First-principles data

B19 MoPt, -1.6% (010) biaxial strain; SevenNet-l3i5 (machine-learned potential) (remark: without LO-TO splitting); top zone-centre optical mode: 200 cm^-1
InGa$_{2}$BSb$_{3}$P (Cm); PET-OMAD-S (machine-learned potential) (remark: without LO-TO splitting); top zone-centre optical mode: 572 cm^-1
Mg$_{6}$Ir$_{2}$Rh (P$\bar{3}$m1); hybrid DFT (HSE06) (remark: without LO-TO splitting); top zone-centre optical mode: 352 cm^-1
SbP3O4F4 (P1); rVV10 (remark: without LO-TO splitting); top zone-centre optical mode: 922 cm^-1
GaAlB$_{2}$P$_{4}$ (Amm2), (001) plane strained biaxially by -3%, remaining dimensions unchanged; DFT (r2SCAN) (remark: without LO-TO splitting); top zone-centre optical mode: 717 cm^-1
ZrPt2SSe5 (P3m1); rVV10 (remark: without LO-TO splitting); top zone-centre optical mode: 293 cm^-1
Rb$_{2}$SiP$_{2}$ (Ibam); DFT (PBEsol) (remark: without LO-TO splitting); top zone-centre optical mode: 477 cm^-1
ZrSn$_{3}$S$_{8}$ (R$\bar{3}$m); rVV10 (remark: without LO-TO splitting); top zone-centre optical mode: 315 cm^-1